the reaction CH2C(O)CHC(C)O* → CH2C(O)CHCC* + O* on Co(0001) / r2SCAN+rVV10//rev-vdW-DF2 (remark: not checked against measurements; its magnetic state may differ from rev-vdW-DF2's) / energy of reaction with all species adsorbed separately: -0.34 eV
β-silicon nitride (P6$_{3}$/m, no. 176), C–P defect pair (C$_\text{N}$–P$_\text{Si}$), charge 0, C1 symmetry, local vibrational mode: the 2nd highest of 2, mostly of atoms other than the defect's P and C, in a phonon gap / HSE06 at r2SCAN's lattice (remark: its lab check passed, but had no case like this) / harmonic vibrational wavenumber: 829 cm^-1
Al/Ta co-doped tetragonal Hf$_{0.5}$Zr$_{0.5}$O$_{2}$ (P42/nmc) with 6.25% Al and 6.25% Ta on the cation sites, Hf$_{14}$Zr$_{14}$Al$_{2}$Ta$_{2}$O$_{64}$ SQS supercell, one configuration, matched to the polar phase's (001) plane at -2% biaxial strain, own lowest-energy orientation / r2SCAN+rVV10 (remark: not checked against measurements; the tetragonal cell is distorted, and is tetragonal only on average) / tr(ε$_{∞}$)/3: 4.81
InGaZnO$_{4}$ with an amorphous structure, O atom (neighbours Ga at 1.87 Å (which has 4 O), In at 2.16 Å (5 O), Zn at 2.26 Å (5 O), In at 2.34 Å (5 O); 2.39 Å from the defect) at an O vacancy (charge +2; the missing O was bonded to 3 In and 1 Zn; nearest metals Zn at 1.7 Å, In at 2.2 Å, In at 2.3 Å, Ga at 3.1 Å and Ga at 3.3 Å) / r2SCAN with a full core hole (remark: such values missed their lab check; a learned potential made the glass; includes a lasting rearrangement of the glass) / shift in the O K-edge absorption threshold with respect to the same atom without the defect: -0.49 eV / change in oxygen K-edge X-ray absorption centroid energy from that of the same atom without the defect: -0.58 eV
Ga DB (As_2O back-bonded) near Al$_{2}$O$_{3}$/In$_{0.5}$Ga$_{0.5}$As(001) with cation termination, 0.5 Å into the In0.5Ga0.5As from interface 1, the upper cation-terminated (001) face of In0.5Ga0.5As against Al2O3, total charge 0, reaction: Ga-H → bare Ga + H in a nearby bond / r2SCAN + transition-state theory with a kT/h prefactor (remark: one path at one site in one model; the bonds that change differ from those named; the products have a lower arrangement; not checked against measurements) / log10(k$_{rev}$/s⁻¹) with zero-point energy correction at 125 °C: 9.1 / log10(k$_{rev}$/s⁻¹) with zero-point energy correction at 400 °C: 10.9
gas-phase dissociation CF3SO3H⁻ (in loosely held pieces) → CF3SO2 + OH⁻, parent molecule: trifluoromethanesulfonic acid / ωB97M-V//ωB97X-D3(BJ) (remark: not checked against measurements) / energy change on dissociation at 0 K: 3.71 eV
bond scission of adsorbed WO$_{2}$F$_{2}$ that gives WOF$_{2}$* and O* on tungsten (110) / rev-vdW-DF2 (remark: this method puts whole depositions too far uphill) / energy of reaction with all species adsorbed separately: -0.53 eV
dissociation of adsorbed SiHBr$_{2}$ into SiHBr* and Br* on Si-terminated NbSi$_{2}$(10$\bar{1}$2) / rev-vdW-DF2 (remark: not checked against measurements) / energy of reaction with all species adsorbed separately: -0.78 eV